Simulation summary

HSE06 on r2SCAN geometries run on non-crystalline InGaZnO4, O atom (bonded to 2 In, 1 Ga and 1 Zn; 3.18 Å from the defect) at an O vacancy (charge +2; the missing O was bonded to 1 In, 1 Ga and 1 Zn; nearest metals In at 2.1 Å, Ga at 2.3 Å, Zn at 2.4 Å, In at 3.0 Å and In at 3.4 Å) (remark: such values missed their lab check; a learned potential made the glass) finished: ¹⁷O C_Q = -2.87 MHz